Within RPBE, Hf at the hcp Ru Σ7 (21-30)[0001] symmetric tilt GB (one segregated atom for every 0.61 nm² of boundary) (remark: the same calculation in r2SCAN missed its lab check) is found to have a segregation energy from a substitutional site in bulk Ru (negative if bound) (most stable site) of -1.86 eV.